DFT results

Task: estimate the r2SCAN (VASP, relaxed) result for In_Si at the a-Ti₀.₅₀Si₀.₅₀/Si contact (plane 3, site 1, 4 Si neighbours, wide sample 1).
Answer: segregation energy with respect to a bulk site -0.782 eV, change in electron barrier height (ΔΦ_B,n) 0.141 eV and added volume ΔV from the dopant 8.79 Å3

Q: What does r2SCAN (VASP, relaxed) give for the Sb dopant occupying Si site 2 in plane 1 of an amorphous Ti₀.₆₂Si₀.₃₈ contact to Si (3 Ti and 4 Si nearest neighbors, sample 2)?
A: The segregation energy with respect to a bulk site is -1.06 eV, the change in electron barrier height (ΔΦ_B,n) is -0.0162 eV and the added volume ΔV from the dopant is 19.9 Å3.

Task: estimate the r2SCAN (VASP, relaxed) result for the phosphorus dopant replacing silicon at site 1 of atomic plane 5 (coordinated by 4 Si) at the interface between silicon and amorphous Ti₀.₃₃Si₀.₆₇, sample 1.
Answer: segregation energy with respect to a bulk site -0.35 eV, change in electron barrier height (ΔΦ_B,n) -0.998 eV and added volume ΔV from the dopant -0.693 Å3

Task: estimate the r2SCAN (VASP, relaxed) result for an amorphous Ti₀.₅₀(Si,Ge)0.50 contact on Si₀.₅Ge₀.₅ (sample 21) with Se next to 2 Ti, 4 Ge and 2 Si atoms at void site 2 of the film.
Answer: segregation energy with respect to a bulk site -2.68 eV, change in electron barrier height (ΔΦ_B,n) 0.189 eV and added volume ΔV from the dopant 16.4 Å3

Q: What does PET-MAD (a learned potential, unrelaxed) give for sample 3 of the a-Ti₀.₅₀(Si,Ge)0.50/Si₀.₅Ge₀.₅ contact stack with Sb-for-Ge substitution in the amorphous layer (site 3, local environment: 5 Ti, 2 Ge)?
A: The segregation energy with respect to a bulk site is -0.882 eV.

Q: What does r2SCAN (VASP, relaxed) give for an amorphous Ti₀.₅₀Si₀.₅₀ contact on Si (sample 7) with B in place of the Si atom at site 11 in the film (adjacent to 7 Ti and 2 Si)?
A: The segregation energy with respect to a bulk site is -0.349 eV, the change in electron barrier height (ΔΦ_B,n) is -0.0166 eV and the added volume ΔV from the dopant is -7.97 Å3.

Q: What does r2SCAN (VASP, unrelaxed) give for the antimony interstitial at site 2 (4 Zr and 5 Si neighbours) in an amorphous Zr₀.₅₀Si₀.₅₀ contact layer on silicon (sample 2)?
A: The segregation energy with respect to a bulk site is 1.93 eV and the change in electron barrier height (ΔΦ_B,n) is -0.0504 eV.

Task: estimate the HSE06 + SOC result for C for Si in the film (site 6, with 4 Ti, 1 Ge and 1 Si as neighbours) at a contact of amorphous Ti0.50(Si,Ge)0.50 on Si0.5Ge0.5, sample 12.
Answer: segregation energy with respect to a bulk site -0.703 eV and change in electron barrier height (ΔΦ_B,n) -0.0659 eV

Task: estimate the r2SCAN (VASP, relaxed) result for the boron dopant replacing silicon at site 2 of atomic plane 2 (coordinated by 4 Si) at the interface between silicon and amorphous Ni₀.₅₀Si₀.₅₀, sample 1.
Answer: segregation energy with respect to a bulk site -0.219 eV, change in electron barrier height (ΔΦ_B,n) 0.191 eV and added volume ΔV from the dopant -8.94 Å3

Q: What does HSE06 + SOC give for an amorphous Ti₀.₅₀Si₀.₅₀ contact on Si (sample 11) with Sn in place of the Si atom at site 1 in the film (adjacent to 6 Ti and 2 Si)?
A: The segregation energy with respect to a bulk site is 0.478 eV and the change in electron barrier height (ΔΦ_B,n) is -0.00271 eV.

Task: estimate the PET-MAD (a learned potential, unrelaxed) result for the phosphorus dopant replacing silicon at site 1 of atomic plane 1 (coordinated by 4 Si) at the interface between silicon and amorphous Pt₀.₅₀Si₀.₅₀, sample 1.
Answer: segregation energy with respect to a bulk site -0.235 eV

Q: What does r2SCAN (VASP, relaxed, datasets: semicore) give for the amorphous Ti₀.₆₂(Si,Ge)0.38 contact to Si₀.₅Ge₀.₅ with Ge replaced by S in the film (sample 3, site 8, neighbours: 9 Ti)?
A: The segregation energy with respect to a bulk site is -2.88 eV, the change in electron barrier height (ΔΦ_B,n) is -0.0185 eV and the added volume ΔV from the dopant is -3.00 Å3.

Q: What does r2SCAN (VASP, relaxed) give for B for Si in plane 1 (site 3, with 3 Co and 2 Si as neighbours) at a contact of amorphous Co0.50Si0.50 on Si, sample 4?
A: The segregation energy with respect to a bulk site is 0.292 eV, the change in electron barrier height (ΔΦ_B,n) is 0.129 eV and the added volume ΔV from the dopant is -8.51 Å3.

Q: What does HSE06 + SOC give for the As-on-Si substitution with 2 Ti, 1 Ge and 3 Si neighbours at the a-Ti₀.₆₂(Si,Ge)0.38-on-Si₀.₅Ge₀.₅ contact (layer 2, site 3, sample 4)?
A: The segregation energy with respect to a bulk site is -0.375 eV and the change in electron barrier height (ΔΦ_B,n) is -0.185 eV.

Q: What does r2SCAN (VASP, relaxed, force limit: 0.01) give for sample 2 of the B-doped amorphous Ti₀.₃₃(Si,Ge)0.67 contact on Si₀.₅Ge₀.₅ (dopant replacing Si at film site 10, next to 6 Ti and 3 Si)?
A: The segregation energy with respect to a bulk site is -0.257 eV, the change in electron barrier height (ΔΦ_B,n) is 0.0369 eV and the added volume ΔV from the dopant is -2.52 Å3.

Q: What does PET-MAD (a learned potential, unrelaxed) give for an amorphous Ti₀.₃₃Si₀.₆₇ contact on Si (sample 1) with Al in place of the Si atom at site 6 in the film (adjacent to 5 Ti and 3 Si)?
A: The segregation energy with respect to a bulk site is -0.434 eV.